DFT results

Si2Cl6/Cu(100), clean surface, undissociated, 0.99 molecules/nm²
functional: rev-vdW-DF2
remark: the same calculation in r2SCAN+rVV10 missed its lab check; at best metastable, as a reacted form is lower in r2SCAN+rVV10
adsorption energy (negative if bound): -0.55 eV

TaF5/Al3Ta(110) (Al-terminated, Al precoverage 17.2 nm⁻²), supercell area of 1.4 nm²
functional: optB88-vdW//rev-vdW-DF2
remark: the same calculation in rev-vdW-DF2 missed its lab check on clean surfaces
adsorption energy E_ads (negative = bound): -1.01 eV
ΔE_ads relative to the clean surface (positive = weaker adsorption): 1.34 eV

Co(CO)4/CoSi(100) adsorption system (Co/Si-terminated, 2.6 N(CH3)2/nm² preadsorbed), supercell area of 1.17 nm²
functional: RPBE//rev-vdW-DF2
remark: the same calculation in rev-vdW-DF2 missed its lab check on clean surfaces; an adsorbed state may be short-lived; it may split as it lands
adsorption energy E_ads (negative = bound): -1.03 eV

Rh(C2H4)2(acetylacetonate) adsorbed on the Rh(111) surface pre-covered by 15.9 Zn atoms per nm², 1.57 nm² cell, acac: acetylacetonate
functional: r²SCAN+rVV10//rev-vdW-DF2
remark: the same calculation in rev-vdW-DF2 missed its lab check on clean surfaces; the slab's lower magnetic state isn't used
adsorption energy E_ads (negative = bound): -1.00 eV

HBr adsorbed on the bare (111) surface of Si in a (2×2) adatom plus rest-atom reconstruction, undissociated, 0.65 molecules/nm²
functional: HSE06-D3//r²SCAN+rVV10
remark: the same calculation in r2SCAN+rVV10 missed its lab check; at best metastable, as a reacted form is lower in r2SCAN+rVV10
adsorption energy (negative if bound): -0.41 eV

adsorbed N2O on a bare monoclinic HfO2 (001) surface, undissociated, 0.95 molecules/nm²
functional: RPBE-D3//r²SCAN+rVV10
remark: the surface is metastable, as it has a lower form
adsorption energy (negative if bound): 0.06 eV

NO adsorbed on Ir(111) precovered with 7.8 CO per nm², 1.03 nm² cell
functional: r²SCAN+rVV10//rev-vdW-DF2
remark: the same calculation in rev-vdW-DF2 missed its lab check on clean surfaces
adsorption energy E_ads (negative = bound): -1.87 eV
ΔE_ads relative to the clean surface (positive = weaker adsorption): 0.39 eV

Ru(CO)5/RuAl(100) (Al-terminated, Al precoverage 14.9 nm⁻²), supercell area of 1.61 nm²
functional: RPBE//rev-vdW-DF2
remark: the same calculation in rev-vdW-DF2 missed its lab check on clean surfaces; an adsorbed state may be short-lived; the layer is metastable
adsorption energy E_ads (negative = bound): 0.05 eV
ΔE_ads relative to the clean surface (positive = weaker adsorption): 0.45 eV

enol of 2,4-pentanedione on the clean ruthenium (10-10) surface, undissociated, 1.09 molecules/nm²
functional: r²SCAN+rVV10
remark: this method missed its lab check
adsorption energy (negative if bound): -2.57 eV

ZnEt2 adsorbed on 4H-SiC(000-1), with one H on each top C atom, coverage 1.02 per nm², intact
functional: HSE06-D3//r²SCAN+rVV10
remark: not checked against measurements
adsorption energy (negative if bound): -0.64 eV

CH3 adsorbed on Si-terminated MnP-type RhSi(011) (axes b < a < c) precovered with 20.2 Rh per nm², supercell area of 1.58 nm²
functional: RPBE//rev-vdW-DF2
remark: the same calculation in rev-vdW-DF2 missed its lab check on clean surfaces
adsorption energy E_ads (negative = bound): -1.95 eV
ΔE_ads relative to the clean surface (positive = weaker adsorption): 0.30 eV

Mo((CH3)3CN)2(N(CH3)2)2 adsorbed on Mo(110) precovered with 14.3 Al per nm², 1.75 nm² cell
functional: optB88-vdW//rev-vdW-DF2
remark: the same calculation in rev-vdW-DF2 missed its lab check on clean surfaces
adsorption energy E_ads (negative = bound): -2.21 eV
ΔE_ads relative to the clean surface (positive = weaker adsorption): 2.47 eV

InMe3 adsorbed on AlN(10-10), with one OH on each top Al and one H on each top N, undissociated, 1.08 molecules/nm²
functional: ωB97M-V//r²SCAN+rVV10
remark: not checked against measurements; the surface is metastable, as it has a lower form
adsorption energy (negative if bound): -0.98 eV

Si3H8 on the Ni/Si-terminated (111) surface of NiSi at an initial Cl coverage of 6.9 atoms nm⁻², supercell area of 1.16 nm²
functional: RPBE//rev-vdW-DF2
remark: the same calculation in rev-vdW-DF2 missed its lab check on clean surfaces; an adsorbed state may be short-lived
adsorption energy E_ads (negative = bound): 0.64 eV

AlCl* on Al/Cu-terminated θ-CuAl2(101)
functional: RPBE//rev-vdW-DF2
remark: the same calculation in rev-vdW-DF2 missed its lab check
adsorption energy E_ads (negative = bound): -1.69 eV
formation energy referenced to solid Al and gas-phase HCl and H2: -1.35 eV

CH3-precovered (7.1 nm⁻²), Al-terminated Al3Ti(110) with adsorbed Al(C2H5)3, supercell area of 1.4 nm²
functional: r²SCAN+rVV10//rev-vdW-DF2
remark: the same calculation in rev-vdW-DF2 missed its lab check on clean surfaces; it may split as it lands; the layer has a lower arrangement that the search missed; the search may have missed a lower arrangement of the layer; the layer is metastable
adsorption energy E_ads (negative = bound): -0.69 eV